ωB97X-D3(BJ) predicts that gaseous Rh(hfac)⁺ (doublet, cation of: (hexafluoroacetylacetonato)rhodium) has a Rh partial atomic charge (Hirshfeld) of 0.86 e, a Hirshfeld charge on the hexafluoroacetylacetonato ligand of 0.14 e, a Hirshfeld N_α − N_β for the Rh atom of 0.99 and a Hirshfeld spin population on the hexafluoroacetylacetonato ligand of 0.01.
LC-ωPBE + transition-state theory with a kT/h prefactor gives trivalent Si center back-bonded to two N atoms and one O atom near the Si(001)/Si₂N₂O interface (3.5 Å into the amorphous Si2N2O from interface 1, total charge 0, reaction: Si• + HCl → Si-Cl + H) (remark: one path at one site in one model; an end point may not be fully relaxed; more than one step, with one saddle converged; the products have a lower arrangement; not checked against measurements) a decadic logarithm of the ZPVE-corrected rate constant of the reverse reaction in s⁻¹ at 125 °C of 10.1 and a decadic logarithm of the ZPVE-corrected rate constant of the reverse reaction in s⁻¹ at 400 °C of 11.5.